First-principles data

Mg2PbSnSe4 [Pmm2]
functional: GAM
enthalpy of formation: -0.49 eV per atom

Mg4ZnS5 [R-3m]
functional: MN15
computed VBM–CBM gap: 4.88 eV

V8Ta [I4/mmm]
functional: r2SCAN
a-axis lattice constant: 9.093 angstrom
lattice parameter c: 3.023 angstrom
ρ: 7.821 g/cm^3
average distance from each atom to its closest neighbor: 2.534 angstrom

Sr2Sc2O5 [P4/mmm], on the lattice of Sr2Lu2O5
functional: r2SCAN
computed direct gap Eg,dir: 2.410 eV